When a C atom (bonded to 3 H and C; one of 3 alike) of gaseous triethylamine (NEt3) (isolated molecule) is calculated with r2SCAN on r2SCAN+rVV10 geometries, the Bader charge of C (ground state) is 0.03 e and the Bader charge of C (with the core hole, counting its charge) is -1.10 e. When layered hexagonal GaN with Hf donors on 18.8% of the cation sublattice and compensating metal-site vacancies on 6.25% of it, flat layers imposed (fully relaxed Ga36Hf9N48 supercell, one special quasi-random structure) is calculated with r2SCAN+rVV10, the effective coordination number of Ga is 3.8, the mean bond length of Ga is 1.966 Å, the effective coordination number of Hf is 4.3, the mean bond length of Hf is 2.072 Å, the effective coordination number of N is 3.7 and the mean bond length of N is 1.988 Å. When the acid–base equilibrium [Al(NO3)(H2O)5]²⁺ ⇌ H⁺ + [Al(NO3)(OH)(H2O)4]⁺ in aqueous medium (ligand, in any protonation state: nitrate) is calculated with r2SCAN-D4/SMD//B3LYP-D4 with no outer waters and a literature proton hydration energy (remark: the same calculation in ωB97M-V/SMD missed its lab check; the method's mean absolute error on like measurements is 4.0 log units), the pKa at 25 °C is -1.0. We ran r2SCAN+rVV10 on the reaction N-Hf(NMe2)3* + N2H4 → N-Hf(NMe2)2(NHNH2)* + HNMe2 (co-reactant's ligand exchange; following N-H* + Hf(NMe2)4 → N-Hf(NMe2)3* + HNMe2; the grafted Hf is bonded to one NH and one NH2 of the surface) on β-Si3N4(0001) surface with 6.0 NH2/nm² and 6.0 NH/nm² (cell cross-section 1.50 nm² parallel to the surface) and found that its H-N distance at the transition state (a bond that the reaction forms) is 1.34 Å, its Hf-N distance at the transition state (a bond that the reaction forms) is 2.38 Å, its N-H distance at the transition state (a bond that the reaction breaks) is 1.25 Å, its Hf-N distance at the transition state (a bond that the reaction breaks) is 2.38 Å and its lower bound on the transition state's imaginary frequency is 1072 cm-1. We ran r2SCAN+rVV10 on the band of the antisymmetric C-H stretch of CH3 bonded to Si (4 modes per cell) at the reacting site after the step O-H* + SiMe2(NMe2)2 → O-SiMe2(NMe2)* + HNMe2 on hydroxylated (101) face of α-cristobalite SiO2 with 4.9 OH nm⁻² present as single silanols (cell covering 1.6 square nanometres) (remark: such values missed their lab check in r2SCAN+rVV10; the product may have lower forms) and found that its harmonic wavenumber of the band's lowest mode is 3092 cm-1 and its harmonic wavenumber of the band's highest mode is 3106 cm-1. We ran r2SCAN meta-GGA on an interstitial N2 molecule in amorphous In-Ga-Zn oxide (In:Ga:Zn = 3:1:2) (charge 0, as an N2 molecule, with N bonded to no metal, and N bonded to no metal) (remark: a learned potential made the glass) and found that its N-N bond length is 1.093 Å, its highest harmonic wavenumber of the defect's atoms, with the host held is 2413 cm-1 and its mean Bader charge of that N is -0.02 e. We ran DFT (PBEsol) on planar-constrained hexagonal h-GaN with 8.33% of the cations replaced by Ca and 8.33% by Ge (fully relaxed Ga40Ca4Ge4N48 supercell, one special quasi-random structure) (remark: not checked against measurements) and found that its lattice constant a is 3.379 Å and its lattice constant c is 4.621 Å. We ran ωB97M-V//ωB97X-D3(BJ) on the gas-phase dissociative electron attachment e⁻ + GaCl2(NEtMe) → GaCl(NEtMe)⁻ + Cl (remark: not checked against measurements) and found that its thermochemical threshold energy at 0 K is 1.95 eV. When the O-site N dopant in amorphous InGaZnO (In/Ga/Zn = 1/3/2) (O site originally coordinated by Ga (1.84 Å), Zn (1.88 Å) and In (2.22 Å), EF at the CBM, referenced to ½N2 and ½O2) is calculated with r2SCAN meta-GGA (remark: a learned potential made the glass; not checked against measurements, and a related check on crystals missed; one site in one model), the formation energy (charge +1) is 6.00 eV and the formation energy (charge -1) is 3.37 eV. When H2O adsorbed on a full inhibitor layer of methanethiol (bound by MeSH → CH3S* + ½ H2; 6.1 per nm²) on bare Cu(111) (1.48 nm² cell) is calculated with transition-state theory on optB88-vdW//r2SCAN+rVV10 (remark: r2SCAN+rVV10 missed its lab check on layers' densities and losses), the Arrhenius activation energy of molecular desorption (250 °C) is 0.17 eV, the log10 of the rate constant of molecular desorption in s⁻¹ (150 °C) is 11.9, the log10 of the rate constant of molecular desorption in s⁻¹ (250 °C) is 12.4, the log10 of the rate constant of molecular desorption in s⁻¹ (350 °C) is 12.6 and the log10 of the rate constant of molecular desorption in s⁻¹ (450 °C) is 12.8. We ran r2SCAN+rVV10 on the reaction Cl* + H* → HCl(g) (recombinative desorption) at the two atoms of one dimer (Si-Cl and Si-H) on otherwise clean Si(001) 2×1 surface with one Ga atom in the nearest equivalent outermost-layer site not bonded to the site (cell cross-section 2.36 nm² parallel to the surface) and found that its zero-point correction to the reaction energy (to the separated products) is -0.08 eV. We ran r2SCAN meta-GGA on tetragonal (P42/nmc) ZrO2 with Ga on 6.25% of the cation sites and compensating vacancies on 1.56% of the O sites (clamped to the polar phase's (111) plane at -3% biaxial strain, in its own lowest orientation, one quasi-random Zr30Ga2O63 cell) (remark: not checked against measurements; the tetragonal cell is distorted, and is tetragonal only on average) and found that its mean optical permittivity is 4.88. We ran scalar-relativistic r2SCAN on an isolated pair of neutral Sb and Re atoms (lowest electronic state found, positive if the Re end is positive) and found that its dipole moment (1.5 Å apart) is -0.83 D, its dipole moment (1.6 Å apart) is -0.36 D, its dipole moment (1.8 Å apart) is 0.72 D, its dipole moment (2 Å apart) is 0.89 D, its dipole moment (2.2 Å apart) is 0.90 D and its dipole moment (2.4 Å apart) is 2.40 D. When the reaction CCN* → CN* + C* on Ru(0001) is calculated with r2SCAN+rVV10//rev-vdW-DF2 (remark: the same calculation in rev-vdW-DF2 missed its lab check), the activation barrier from the adsorbed reactant is 0.72 eV. We ran r2SCAN meta-GGA on an O atom (bonded to 1 In, 1 Ga and 1 Zn; 3.21 Å from the defect) at an O vacancy (charge 0; the missing O was bonded to 1 In, 1 Ga and 1 Zn; nearest metals Zn at 2.2 Å, In at 2.2 Å, Ga at 2.6 Å, Zn at 3.2 Å and Zn at 3.3 Å) in amorphous InGaZnO4 of low density (5.53 g/cm³) (remark: not checked against measurements; a learned potential made the glass; it may ionize in a larger cell; with the core hole its sign may differ) and found that its initial-state O 1s binding-energy shift (relative to its element's mean in the defect-free film) is 0.05 eV and its initial-state O 1s binding-energy shift (relative to the same atom without the defect) is 0.13 eV. When the gas-phase reaction HN(CH3)2 → CH3NCH2 + H2 is calculated with PBE0-D3(BJ) (remark: not checked against measurements), the reaction enthalpy at 298 K is 115.2 kJ/mol and the reaction entropy at 298 K and 1 bar is 119 J/(mol K). We ran ωB97M-V//PBE0-D3(BJ) on the gas-phase reaction GeCl2(NMe2)2 → GeCl2(NMe2) + NMe2 (remark: not checked against measurements) and found that its bond dissociation enthalpy at 298 K is 293.4 kJ/mol, its Gibbs energy of reaction at 298 K and 1 bar is 233 kJ/mol, its Gibbs energy of reaction at 500 K and 1 bar is 191 kJ/mol and its Gibbs energy of reaction at 700 K and 1 bar is 149 kJ/mol. When an O atom (bonded to 1 Ga and 2 Zn; 2.40 Å from the defect) at interstitial H (charge -1; as a hydroxyl; nearest metals Zn at 2.4 Å, Zn at 2.4 Å, Zn at 2.4 Å, Ga at 2.9 Å and Zn at 2.9 Å) in amorphous Ga-Zn oxide (Ga:Zn = 1:5) is calculated with r2SCAN meta-GGA (remark: such values missed their lab check; a learned potential made the glass; metals trap two of the electrons, and in HSE06 such forms are almost never as stable as charge +1), the quadrupole coupling C_Q of ¹⁷O is 4.71 MHz and the field-gradient asymmetry η is 0.12. We ran PBEsol ΔSCF on r2SCAN+rVV10 geometries on a surface Ir atom (bonded to 9 Ir, and to O of the adsorbate; 1.2 Å below the adsorbate-free surface's top heavy atom) beside intact adsorbed SiMe3(OMe) on Ir(111) surface with a 1/4 ML (2×2) oxygen overlayer in fcc hollow sites (coverage 0.98 × 10¹⁴ cm⁻²) (remark: its lab check passed, but had no case like this; a bond of the surface opens) and found that its core-level Ir 4f7/2 binding energy (from the Fermi level, calibrated to one measured line) is 60.66 eV and its core-level Ir 4f7/2 binding-energy shift (relative to the substrate's own line) is -0.15 eV. When the Si-O bond-breaking step in wet etching of SiO2 (modeled by the Si(OH)3-OSiF3 cluster) by liquid water (neat H₂O, 3 added explicit H₂O, associative route other than the lowest-lying one located) is calculated with ωB97M-V/SMD//B3LYP-D4 (remark: this method missed its lab check), the Gibbs energy barrier at 25 °C (largest rise from the reactants or any minimum reached first) is 82.2 kJ/mol. When the gas-phase dissociation Sn(NMe2)3 → Sn(NMe2)2 + NMe2 is calculated with r2SCAN-D4//ωB97X-D3(BJ) (remark: not checked against measurements), the bond dissociation energy at 0 K is 0.82 eV. When tetragonal (P42/nmc) ZrO2 with La on 6.25% of the cation sites, compensating vacancies on 1.56% of the O sites and uncompensated vacancies on 3.12% of the O sites (stress-free, one quasi-random Zr30La2O61 cell) is calculated with r2SCAN+rVV10 (remark: not checked against measurements), the Hill bulk modulus is 179 GPa and the Hill shear modulus is 63 GPa. When a single Rh adatom on Si(111), with one F on each top Si atom is calculated with HSE06//r2SCAN+rVV10 (remark: the same calculation in r2SCAN+rVV10 missed its lab check on barriers; it lies within the top layers, so is no ordinary adatom; may depend on the cell and k-mesh; an idealized termination), the hopping diffusion barrier in the easiest direction is 1.648 eV. We ran HISS on O vacancy near the amorphous Al2O3/amorphous InGaZn4O7 interface (2.6 Å into the amorphous InGaZn4O7 from interface 2, total charge 0, reaction: the O vacancy + H2 → 2 H on its cations) (remark: one path at one site in one model; the start differs between HSE06 and r2SCAN; not checked against measurements) and found that its forward barrier is 1.35 eV and its reaction energy (final less initial state) is -0.20 eV. When La2Sn5 (#65) (structure optimized with r2SCAN, axes chosen so that b > c > a) is calculated with r2SCAN + Boltzmann transport with a constant relaxation time (remark: this method missed its lab check on Hall coefficients for a constant mean free path; a component's sign depends on the scattering that is assumed; so anisotropic that a polycrystal's value can lie far from the mean), the ordinary weak-field Hall coefficient at 295 K (negative if electron-like) (field along a) is -0.118 ×10⁻¹⁰ m³/C, the ordinary weak-field Hall coefficient at 295 K (negative if electron-like) (field along b) is -1.58 ×10⁻¹⁰ m³/C, the ordinary weak-field Hall coefficient at 295 K (negative if electron-like) (field along c) is 6.87 ×10⁻¹⁰ m³/C and the ordinary weak-field Hall coefficient at 295 K (negative if electron-like) (averaged over directions) is 1.72 ×10⁻¹⁰ m³/C. When tetragonal (P42/nmc) Hf0.75Zr0.25O2 (stress-free, one quasi-random Hf24Zr8O64 cell) is calculated with DFT-LDA (remark: the same calculation in r2SCAN+rVV10 missed its lab check), the energy relative to the polar Pca21 phase is 53.7 meV per formula unit. We ran PBEsol (partly with r2SCAN force constants) + T-matrix and Boltzmann transport on a Cu interstitial in alpha-Al2O3 (#167) (q = +1, without phonon-carrier scattering, orientational average) (remark: the same calculation in r2SCAN missed its lab check on dopants that give free carriers; the defect's scattering is probably a little low; rough, as an atom is too loosely held to be harmonic) and found that its threshold defect concentration (lowering the lattice thermal conductivity at 300 K by 10%) is 3.7e+19 cm⁻³ and its threshold defect concentration (lowering the lattice thermal conductivity at 300 K by 50%) is 6.1e+20 cm⁻³. When an O atom (bonded to 1 In, 2 Ga and 1 Zn; 3.23 Å from the defect) at an O vacancy (charge +2; the missing O was bonded to 2 In and 1 Ga; nearest metals In at 2.3 Å, In at 2.3 Å, Ga at 2.4 Å, Zn at 2.6 Å and Zn at 3.4 Å) in a-InGaZnO (In:Ga:Zn = 4:2:3) is calculated with r2SCAN meta-GGA (remark: not checked against measurements; a learned potential made the glass; without the cell's charged background, about 0.2 eV higher per unit of positive charge; with the core hole its sign may differ), the initial-state O 1s binding-energy shift (relative to its element's mean in the defect-free film) is 0.48 eV and the initial-state O 1s binding-energy shift (relative to the same atom without the defect) is 0.16 eV. When slip by 1/2[110] on (001) in ZnTe (F-43m) (between atomic planes 1.53 Å apart) is calculated with PBEsol on r2SCAN geometries (remark: not checked against measurements), the unstable stacking fault energy (relaxed only along the normal) is 1379 mJ/m². We ran r2SCAN meta-GGA on an extra Ge atom in organosilicate glass (SiCOH) with two methyl groups to three Si (Fermi level at mid-gap) (remark: not checked against measurements; the glass is a bond-switching model; no lower charge was tried) and found that its most stable charge state is 0.00 e. We ran HSE06 on r2SCAN geometries on a Ga atom (neighbours O at 1.84, 1.86 and 1.90 Å; nearest metal Ga at 2.91 Å; 1.82 Å from the defect) with the most spin in its sphere at an O vacancy (charge +1; the missing O was bonded to 3 Ga; nearest metals Ga at 1.8 Å, Ga at 1.8 Å, Ga at 2.0 Å, Ga at 3.3 Å and Ga at 3.5 Å) in amorphous oxide of In and Ga in the atomic ratio 1:5 (remark: a learned potential made the glass; this form is never the stable one in HSE06) and found that its net s spin on the atom (in its PAW sphere) is 0.116 electrons, its net p spin on the atom (in its PAW sphere) is 0.115 electrons and its net d spin on the atom (in its PAW sphere) is 0.009 electrons. When gaseous BeH2 (name: beryllium dihydride) is calculated with ωB97X-D3(BJ), the zero-point energy is 0.353 eV.